DFT results

Within HSE06 hybrid DFT, a calcium dopant on a strontium site in Sr6TaO8 (Fm-3m, cubic) (on 1 of 12 sublattice sites) is found to have a near-Fermi-level density of states (DOS, window half-width ≈ 0.4 eV) of 0.193 states/eV per atom.
Within DFT (PBEsol), a neutral In vacancy (12-fold site) in ScAuIn5 (P4/mmm) (28-atom cell) is found to have a near-Fermi-level density of states (DOS, window half-width ≈ 0.4 eV) of 0.429 states/eV per atom.
Within r2SCAN meta-GGA, a germanium dopant on a silicon site in Y2Pd5Si2 (P4/mmm, tetragonal) (on 1 of 8 sublattice sites) is found to have a near-Fermi-level density of states (DOS, window half-width ≈ 0.4 eV) of 0.326 states/eV per atom.
Within MS-PBEl, a neutral Se vacancy (site 2 of 4) in a sheet of Hf2TiSe4Te2 (27-atom cell) is found to have a near-Fermi-level density of states (DOS, window half-width ≈ 0.4 eV) of 0.474 states/eV per atom.
Within DFT (PBEsol), Ta3Cu2 (Fmmm, orthorhombic) (remark: doubtful: it relaxed to a cell whose proportions differ from the given one's by over 8%) is found to have a near-Fermi-level density of states (DOS, window half-width ≈ 0.4 eV) of 0.563 states/eV per atom.
Within vdW-DF-cx, alpha-MoB2 (P6/mmm, hexagonal) is found to have a near-Fermi-level density of states (DOS, window half-width ≈ 0.4 eV) of 0.502 states/eV per atom.
Within r²SCAN+rVV10, NbNi2Sn (Fm-3m) is found to have a near-Fermi-level density of states (DOS, window half-width ≈ 0.4 eV) of 0.608 states/eV per atom.
A neutral native titanium interstitial in Ti2Ge (P4/nmm, tetragonal) (24-atom supercell) was studied in TM, where its near-Fermi-level density of states (DOS, window half-width ≈ 0.4 eV) equals 0.900 states/eV per atom.